Computed values

tetragonal InAlSb₂ [P-4m2], neutral indium antisite on the aluminum site, 32-atom supercell, referenced to the pure elements by PBE (remark: doubtful: it includes the strain energy of another functional's geometry) → defect formation enthalpy ΔHf 0.29 eV